Calculated properties

With r2SCAN, we obtain for AgPd₅InSb [I4mm] an enthalpy of formation of -0.3 eV/atom.
Calculations on PbGeSi16C2 [Cm] with SevenNet-0 (machine-learned potential) yield an enthalpy of formation of 0.3 eV/atom.
With optB88-vdW, we obtain for ScGaAl₂N₄ [Pm] an enthalpy of formation of -1.5 eV/atom.
Calculations on RbLi₂BiCl₆ [R3̄] with r²SCAN-L (remark: doubtful: it includes the strain energy of another functional's geometry) yield an enthalpy of formation of -1.7 eV/atom.